r2SCAN meta-GGA gives the (100) surface plane of WFeB (space group Pnma, #62) (top layer B, then Fe) a vacuum work function of 5.03 eV. r2SCAN with HSE06 band edges predicts that a vanadium-on-Sc substitution in orthorhombic Sc2Mo3O12 (remark: further charges may be stable) has a number of unpaired electrons (q = +2) of 0.00, a number of unpaired electrons (q = +1) of 1, a number of unpaired electrons (q = 0) of 2 and a number of unpaired electrons (q = -1) of 3.